{"formula": "H_i near the Al2O3/4H-SiC(0001) interface", "case": "4.9 Å into the amorphous Al2O3 from interface 1, the Si face, (0001), of 4H-SiC against Al2O3, bonded to 1 O at charge +1, bonded to 2 Al at charge -1", "xc": "HISS", "remark": "one site in one model; its depth differs with its charge; the same calculation in HSE06 missed its lab check", "spacing of the (q/q−1) and (q+1/q) charge transition levels, U_eff = ε(q/q−1) − ε(q+1/q), at q = 0 [eV]": -3.68}
{"formula": "near-interface N vacancy in Si4O5N2/Si(001)", "case": "0.6 Å into the Si from interface 1, at a site bonded to 3 Si", "xc": "HISS", "remark": "one site in one model; the carrier is trapped on other atoms nearby; the same calculation in HSE06 missed its lab check", "spacing of the (q/q−1) and (q+1/q) charge transition levels, U_eff = ε(q/q−1) − ε(q+1/q), at q = 0 [eV]": 0.50}
{"formula": "Si dangling bond with two N and one O back bonds near the Si(001)/Si2N2O interface", "case": "3.5 angstroms inside the Si2N2O (amorphous) from interface 1", "xc": "HSE06", "remark": "one site in one model; this method missed its lab check", "spacing of the (q/q−1) and (q+1/q) charge transition levels, U_eff = ε(q/q−1) − ε(q+1/q), at q = 0 [eV]": 1.80}
{"formula": "interstitial-type O defect near the boundary of non-crystalline SiO2 on non-crystalline InGaZnO4", "case": "0.4 Å into the amorphous InGaZnO4 from interface 2, bonded to 1 O + 1 Si at charge +1, bonded to 1 Si + 1 Zn at charge -2", "xc": "r²SCAN", "remark": "one site in one model; the defect moves or rebonds away from this site; not converged with the cell's size; the same calculation in HSE06 missed its lab check", "spacing of the (q/q−1) and (q+1/q) charge transition levels, U_eff = ε(q/q−1) − ε(q+1/q), at q = -1 [eV]": -0.19}
{"formula": "interstitial-type O defect near the boundary of non-crystalline Al2O3 on non-crystalline InGaZn4O7", "case": "depth of 2.3 Å in amorphous Al2O3 from interface 2, 3 Al neighbor(s) in charge state 0, 3 Al neighbor(s) in charge state -2", "xc": "HSE06", "remark": "one site in one model; the defect moves or rebonds away from this site; not converged with the cell's size; this method missed its lab check", "spacing of the (q/q−1) and (q+1/q) charge transition levels, U_eff = ε(q/q−1) − ε(q+1/q), at q = -1 [eV]": -0.45}
{"formula": "N vacancy close to the GaN(0001)/Al2O3 interface", "case": "GaN side of interface 2, the N-face (000-1) of GaN facing Al2O3, 6.2 Å in, 4 Ga neighbours", "xc": "HISS", "remark": "one site in one model; the same calculation in HSE06 missed its lab check", "spacing of the (q/q−1) and (q+1/q) charge transition levels, U_eff = ε(q/q−1) − ε(q+1/q), at q = +2 [eV]": -0.05, "spacing of the (q/q−1) and (q+1/q) charge transition levels, U_eff = ε(q/q−1) − ε(q+1/q), at q = +1 [eV]": 2.76, "spacing of the (q/q−1) and (q+1/q) charge transition levels, U_eff = ε(q/q−1) − ε(q+1/q), at q = 0 [eV]": 0.08}
{"formula": "H interstitial close to the Si(110)/SiO2 interface", "case": "7.5 Å into Si from interface 2, 2 Si bonds at q = +1, 1 Si bonds at q = -1", "xc": "HSE06", "remark": "one site in one model; this method missed its lab check", "spacing of the (q/q−1) and (q+1/q) charge transition levels, U_eff = ε(q/q−1) − ε(q+1/q), at q = 0 [eV]": -0.36}
{"formula": "substitutional N at the O site in amorphous InGaZnO4", "case": "fourfold O site in the pristine host, with Zn at 1.97 Å and In at 2.06, 2.20 and 2.21 Å", "xc": "HISS", "remark": "a learned potential made the glass; not checked against measurements, and a related check on crystals missed; a single hole may be bound too weakly; one site in one model", "correlation energy U [eV]": 0.83}
{"formula": "O-site N dopant in amorphous InGaZnO (In/Ga/Zn = 2/1/1)", "case": "threefold O site in the pristine host, with Ga at 1.84 Å, Zn at 1.86 Å and In at 2.14 Å", "xc": "DD-PBE0", "remark": "a learned potential made the glass; not checked against measurements, and a related check on crystals missed; a single hole may be bound too weakly; one site in one model; includes a lasting rearrangement of the glass", "correlation energy U [eV]": -0.78}
{"formula": "oxygen interstitial (O_i) in a-In-Ga-Zn-O with In:Ga:Zn = 1:3:6", "case": "at a site where it rests at charge 0 as a peroxide ion, with O bonded to Ga at 2.25 Å, In at 2.27 Å, and O bonded to Ga at 1.92 Å, Zn at 2.03 Å, Zn at 2.27 Å", "xc": "r²SCAN", "remark": "a learned potential made the glass; not checked against measurements, and a related check on crystals missed; a single hole may be bound too weakly; one site in one model", "correlation energy U [eV]": -0.02}
{"formula": "N dopant at the O site of amorphous In-Ga-O with cation ratio In:Ga = 3:1", "case": "fourfold O site in the pristine host, with Ga at 2.01 Å and In at 2.07, 2.08 and 2.28 Å", "xc": "HSE06", "remark": "a learned potential made the glass; not checked against measurements, and a related check on crystals missed; a single hole may be bound too weakly; one site in one model", "correlation energy U [eV]": -0.63}
{"formula": "interstitial-type O defect near the boundary of non-crystalline HfO2 on non-crystalline In3GaZn2O8", "case": "2.8 Å deep in the a-HfO2 layer measured from interface 1, with bonds to 3 Hf and 1 O when charged +2, and to 3 Hf when charged -2", "xc": "HSE06", "remark": "one site in one model; the defect moves or rebonds away from this site; a charge may be bound only by the small cell; this method missed its lab check", "spacing of the (q/q−1) and (q+1/q) charge transition levels, U_eff = ε(q/q−1) − ε(q+1/q), at q = +1 [eV]": -0.17, "spacing of the (q/q−1) and (q+1/q) charge transition levels, U_eff = ε(q/q−1) − ε(q+1/q), at q = 0 [eV]": 1.73}
{"formula": "N dopant at the O site of amorphous In-Ga-O with cation ratio In:Ga = 1:2", "case": "average over sites", "xc": "r²SCAN", "remark": "a learned potential made the glass; not checked against measurements, and a related check on crystals missed; a single hole may be bound too weakly", "correlation energy U [eV]": 0.05}
{"formula": "interstitial molecular O2 in amorphous indium zinc oxide (In:Zn = 5:1)", "case": "at a site beside a void where it rests at charge 0 as a triplet O2 molecule, with O bonded to In at 2.65 Å, and O bonded to In at 2.54 Å", "xc": "HISS", "remark": "a learned potential made the glass; not checked against measurements, and a related check on crystals missed; one site in one model", "correlation energy U [eV]": 1.23}
{"formula": "O-site N dopant in amorphous InGaZnO (In/Ga/Zn = 2/3/1)", "case": "mean of 3 sites, coordination of the replaced O: 2 In + 2 Ga", "xc": "HSE06", "remark": "a learned potential made the glass; not checked against measurements, and a related check on crystals missed; a single hole may be bound too weakly", "correlation energy U [eV]": -0.51}
{"formula": "an interstitial O2 molecule in amorphous In-Ga-Zn oxide (In:Ga:Zn = 1:3:2)", "case": "at a site beside a void where it rests at charge 0 as a triplet O2 molecule, with O bonded to no metal, and O bonded to no metal", "xc": "HSE06 (relaxed in HSE06)", "remark": "a learned potential made the glass; not checked against measurements, and a related check on crystals missed; one site in one model", "correlation energy U [eV]": -0.20}
{"formula": "N dopant at the O site of amorphous In-Zn-O with cation ratio In:Zn = 1:1", "case": "at an O site with original In–O bond lengths of 2.10, 2.14, 2.17 and 2.18 Å", "xc": "HISS", "remark": "a learned potential made the glass; not checked against measurements, and a related check on crystals missed; a single hole may be bound too weakly; one site in one model", "correlation energy U [eV]": -0.84}
{"formula": "H_i near the SiO2/4H-SiC(1-100) interface", "case": "2.0 Å into the 4H-SiC from interface 1, bonded to 1 C + 1 Si at charge +1, bonded to 1 C at charge -1", "xc": "HISS", "remark": "one site in one model; the same calculation in HSE06 missed its lab check", "spacing of the (q/q−1) and (q+1/q) charge transition levels, U_eff = ε(q/q−1) − ε(q+1/q), at q = 0 [eV]": -0.33}
{"formula": "a Si vacancy near the interface of pseudomorphic Si0.75Ge0.25 on Si(001)", "case": "0.7 Å into the Si0.75Ge0.25 from interface 1, at a site bonded to 1 Ge + 3 Si", "xc": "r²SCAN", "remark": "one site in one model; the same calculation in HSE06 missed its lab check", "spacing of the (q/q−1) and (q+1/q) charge transition levels, U_eff = ε(q/q−1) − ε(q+1/q), at q = +1 [eV]": 0.05, "spacing of the (q/q−1) and (q+1/q) charge transition levels, U_eff = ε(q/q−1) − ε(q+1/q), at q = 0 [eV]": 0.47, "spacing of the (q/q−1) and (q+1/q) charge transition levels, U_eff = ε(q/q−1) − ε(q+1/q), at q = -1 [eV]": 0.20}
{"formula": "near-interface trivalent germanium (two Ge back bonds, one O back bond), Al2O3 on Ge(001)", "case": "0.2 Å from the bottom Al2O3/Ge(001) interface (interface 2), on the Ge side", "xc": "HSE06", "remark": "one site in one model; this method failed its lab check on Si and SiC", "spacing of the (q/q−1) and (q+1/q) charge transition levels, U_eff = ε(q/q−1) − ε(q+1/q), at q = 0 [eV]": -0.20}
{"formula": "peroxo defect of charge +2 arising from hole self-trapping in noncrystalline In-Ga oxide (In:Ga molar ratio 1:1)", "case": "within a few Å of a VBM O site, initial bond lengths: O–Ga 1.85 Å, O–In 2.02 and 2.22 Å", "xc": "HISS", "remark": "a learned potential made the glass; not checked against measurements, and a related check on crystals missed; a single hole may be bound too weakly; one site in one model", "correlation energy U [eV]": -1.60}
{"formula": "interstitial O in amorphous Ga-Zn oxide (Ga:Zn = 1:2)", "case": "at a site where it rests at charge 0 as a peroxide ion, with O bonded to Ga at 1.90 Å, Zn at 2.08 Å, and O bonded to Zn at 1.92 Å, Zn at 1.98 Å", "xc": "HISS", "remark": "a learned potential made the glass; not checked against measurements, and a related check on crystals missed; a single hole may be bound too weakly; one site in one model; a lower form of another sort isn't counted", "correlation energy U [eV]": -1.28}
{"formula": "O vacancy near the amorphous Al2O3/amorphous In3GaZn2O8 interface", "case": "d = 2.3 Å from interface 1 into a-In3GaZn2O8, first shell 2 Ga / 1 Zn", "xc": "r²SCAN", "remark": "one site in one model; includes a wider rearrangement of the stack; not converged with the cell's size; a lower structure may be missing; the same calculation in HSE06 missed its lab check", "spacing of the (q/q−1) and (q+1/q) charge transition levels, U_eff = ε(q/q−1) − ε(q+1/q), at q = +1 [eV]": -1.67}
{"formula": "near-interface As vacancy at Al2O3 on cation-terminated In0.5Ga0.5As(001)", "case": "Al2O3 on the lower cation-terminated (001) side of In0.5Ga0.5As, interface 2, site 1.9 Å into the In0.5Ga0.5As with a coordination shell of 2 Ga and 2 In", "xc": "HSE06", "remark": "one site in one model; includes a wider rearrangement of the stack; this method missed its lab check", "spacing of the (q/q−1) and (q+1/q) charge transition levels, U_eff = ε(q/q−1) − ε(q+1/q), at q = 0 [eV]": -0.17, "spacing of the (q/q−1) and (q+1/q) charge transition levels, U_eff = ε(q/q−1) − ε(q+1/q), at q = -1 [eV]": 1.03}
{"formula": "interstitial-type H defect near the boundary of non-crystalline Al2O3 on non-crystalline InGa3Zn2O8", "case": "on the a-InGa3Zn2O8 side, 0.6 Å from interface 1, bonds: 1 O at charge +1, 1 Ga and 1 Zn at charge -1", "xc": "r²SCAN", "remark": "one site in one model; the H stays a proton, with its electrons on the stack's own atoms; not converged with the cell's size; its depth differs with its charge; the same calculation in HSE06 missed its lab check", "spacing of the (q/q−1) and (q+1/q) charge transition levels, U_eff = ε(q/q−1) − ε(q+1/q), at q = 0 [eV]": -3.02}
{"formula": "O-site N dopant in amorphous InGaZnO (In/Ga/Zn = 3/2/1)", "case": "site: O, original bonds: O–Ga 1.86 Å, O–Ga 1.95 Å, O–In 2.15 Å", "xc": "HSE06", "remark": "a learned potential made the glass; not checked against measurements, and a related check on crystals missed; a single hole may be bound too weakly; one site in one model", "correlation energy U [eV]": 0.20}
{"formula": "self-trapped holes (a peroxide at charge +2) in amorphous In-Ga-Zn oxide (In:Ga:Zn = 1:2:1)", "case": "on atoms within a few Å of an O site at the top of the valence band, originally bonded to Ga at 1.92 Å, Zn at 1.92 Å, Zn at 1.95 Å, In at 2.41 Å", "xc": "HSE06 (relaxed in HSE06)", "remark": "a learned potential made the glass; not checked against measurements, and a related check on crystals missed; one site in one model; includes a lasting rearrangement of the glass", "correlation energy U [eV]": -0.56}
{"formula": "O-site N dopant in amorphous InGaZnO (In/Ga/Zn = 3/1/1)", "case": "site: O, original bonds: O–Zn 1.91 Å, O–Zn 1.94 Å, O–In 2.10 Å", "xc": "DD-PBE0", "remark": "a learned potential made the glass; not checked against measurements, and a related check on crystals missed; a single hole may be bound too weakly; one site in one model; may include the glass's own relaxation; includes a lasting rearrangement of the glass", "correlation energy U [eV]": 1.04}
{"formula": "O vacancy close to the Al0.25Ga0.75N(0001)/Al2O3 interface", "case": "interface 2, Al0.25Ga0.75N (000-1) (N face)/amorphous Al2O3, d = 1.7 Å into the Al2O3, site bonded to 3 Al atoms", "xc": "HSE06", "remark": "one site in one model; the defect moves or rebonds away from this site; a lower structure may be missing; this method missed its lab check", "spacing of the (q/q−1) and (q+1/q) charge transition levels, U_eff = ε(q/q−1) − ε(q+1/q), at q = +1 [eV]": -0.77}
{"formula": "oxygen interstitial (O_i) in a-In-Ga-Zn-O with In:Ga:Zn = 5:1:6", "case": "at a site where it rests at charge 0 as a peroxide ion, with O bonded to In at 2.20 Å, In at 2.28 Å, In at 2.55 Å, and O bonded to In at 2.23 Å, In at 2.28 Å, Zn at 2.40 Å", "xc": "HISS", "remark": "a learned potential made the glass; not checked against measurements, and a related check on crystals missed; a single hole may be bound too weakly; one site in one model; includes a lasting rearrangement of the glass", "correlation energy U [eV]": -1.79}
{"formula": "near-interface N vacancy in Si3N4/Si(001)", "case": "layer: amorphous Si3N4, distance from interface 2: 1.6 Å, bonded atoms: 3 Si", "xc": "TASK", "remark": "one site in one model; the same calculation in HSE06 missed its lab check", "spacing of the (q/q−1) and (q+1/q) charge transition levels, U_eff = ε(q/q−1) − ε(q+1/q), at q = 0 [eV]": 0.08}
{"formula": "single O2 molecule in an interstitial position in amorphous Ga2O3", "case": "site beside a cavity, triplet O2 when q = 0, no metal–O bond at either end", "xc": "HSE06", "remark": "a learned potential made the glass; not checked against measurements, and a related check on crystals missed; one site in one model", "correlation energy U [eV]": 0.33}